Calculated properties

stepwise complex formation equilibrium [SiF4(H2O)2] + F⁻ ⇌ [SiF5(H2O)]⁻ + H2O in aqueous medium; ωB97M-V/SMD//B3LYP-D4 with no outer waters (remark: this method missed its lab check; the method's mean absolute error on like measurements is 8.1 log units); log10 of the complex formation constant at 25 °C: 21.8; standard reaction free energy ΔG° at 25 °C: -124.5 kJ mol⁻¹
formation of [Al(CH4N2O)(H2O)5]³⁺ from [Al(H2O)6]³⁺ and CH4N2O in water with loss of H2O, ligand, in any protonation state: urea; r²SCAN-D4/SMD//B3LYP-D4 with no outer waters (remark: the same calculation in ωB97M-V/SMD missed its lab check; the method's mean absolute error on like measurements is 8.8 log units); log10 of the complex formation constant at 25 °C: 2.8